Calculations on the hexagonal ZnO(0001)A/cubic BAs(111)B heterojunction with r2SCAN+rVV10 with HSE06 band edges yield a valence offset (film less substrate) of -2.20 eV and a conduction offset (film less substrate) of -1.44 eV.